First-principles data

With r2SCAN meta-GGA, we obtain for Re2TaSi in Fm-3m, no. 225 a magnetic moment of 0.00 Bohr magnetons per atom.